Simulation summary

Q: What does r2SCAN+rVV10 give for an unsupported (111) nanosheet comprising 3 cationic layers of orthorhombic Pca21-HfO2 (polar axis c, 1×2 cell, with 1 × (O²⁻ added on the positive face and O²⁻ taken off on the negative face) per 90 Å² cell) (remark: not checked against measurements)?
A: The relative change in interlayer spacing from the bulk value for cation layers 1 and 2 (layer 1 at the positive face of the polarisation) is 0.6 % and the relative change in interlayer spacing from the bulk value for cation layers 2 and 3 (layer 1 at the positive face of the polarisation) is -0.3 %.

Task: estimate the r2SCAN+rVV10 result for an isolated slab with 3 metal-atom layers built from bulk P42/nmc ZrO2 in the (100) orientation (indexed on a 3.6 × 3.6 × 5.2 Å cell, bare) (remark: this method missed its lab check; the film left that phase as it relaxed, and what it became depends on the search).
Answer: relaxation of the metal-layer spacing d_1,2 compared with the bulk crystal (first layer on the side with the higher vacuum energy level) -8.4 % and relaxation of the metal-layer spacing d_2,3 compared with the bulk crystal (first layer on the side with the higher vacuum energy level) -7.1 %

Task: estimate the r2SCAN+rVV10 result for an isolated slab with 8 metal-atom layers built from bulk P42/nmc Hf0.5Zr0.5O2 in the (112) orientation (indexed on a 3.6 × 3.6 × 5.2 Å cell, Hf and Zr in alternate planes, with 3 HCl taken up on each face per 37 Å² cell) (remark: not checked against measurements; it may have no barrier to the lower form; only metastable).
Answer: expansion (+) or contraction (−) of the 1–2 cation layer spacing relative to bulk (numbering starts at the outermost layer, both faces averaged) -1.2 %, expansion (+) or contraction (−) of the 2–3 cation layer spacing relative to bulk (numbering starts at the outermost layer, both faces averaged) -1.7 %, expansion (+) or contraction (−) of the 3–4 cation layer spacing relative to bulk (numbering starts at the outermost layer, both faces averaged) 2.1 % and expansion (+) or contraction (−) of the 4–5 cation layer spacing relative to bulk (numbering starts at the outermost layer, both faces averaged) -2.5 %